First-principles data

## Ga2HfIr4Zr in Cmmm, No. 65
vdW-DF-cx results
remark: doubtful: it includes the strain energy of another functional's geometry
formation energy referenced to the I4/mmm phases of HfIr2Ga and ZrIr2Ga: 0.194 meV/atom